Calculated properties

Q: What does DFT (PBEsol) give for the band of the rock of CH3 bonded to Ga (the lower in wavenumber of 2 such; 2 modes per cell) at the reacting site after the step Hf-O-H* + GaMe3 → Hf-O-GaMe2* + CH4 (earlier: HfCl4 binds at O-H and loses Cl as HCl, then H2O replaces the grafted group's Cl with OH, releasing HCl (three times)) on α-cristobalite SiO₂(101) with a single-silanol density of 4.9 nm⁻² (1.6 nm² supercell) (remark: not checked against measurements; the product may have lower forms)?
A: The IR intensity per cell with the field normal to the surface is 32 km/mol.